DFT results

## NbMo7Ge4Si12 (P4/mmm, No. 123)
r2SCAN results
magnetic moment: 0.00 Bohr magnetons per atom

## Sc4TiGe3 (P-31m, No. 162)
r2SCAN results
V/N: 19.3 A^3/atom

## PdIn2 (Im-3m, No. 229)
r2SCAN results
V/N: 20.9 A^3/atom

## Li4Sr2BiSbI2 (R3m, No. 160)
HSE06+D3 results
E_f: -1.19 eV atom⁻¹

## GeSeS (P21/c, No. 14)
r²SCAN+rVV10 results
E_f: -0.33 eV atom⁻¹

## NaCa3CeV3O13 (P-1)
r²SCAN+U results
K_0: 76 GPa

## Sc2HfC2Bi2 (R-3m, No. 166)
r²SCAN+rVV10 results
barrier height for layer gliding: 0.78 meV/Å^2
sliding energy barrier (higher value if there are two interlayer gaps): 0.78 meV/Å^2

## Ta2Co2GaAs (I-42d)
r2SCAN results
V/N: 15.2 A^3/atom